According to HSE06 hybrid DFT, ordered Ta0.5Nb0.5Te (P-62m, no. 189) has an enthalpy of formation of -0.07 eV/atom.
At the RPA@r2SCAN level, SrPtP (strontium platinum phosphide) (P-6m2, no. 187) shows an enthalpy of formation of -1.11 eV/atom.
At the DFT-LDA level, intermetallic HfCuZn (P-6m2, no. 187) shows an enthalpy of formation of -0.22 eV/atom.
According to optPBE-vdW, Ce3SnO8 (cerium tin oxide) (Pm-3m, no. 221) has an enthalpy of formation of -3.09 eV/atom.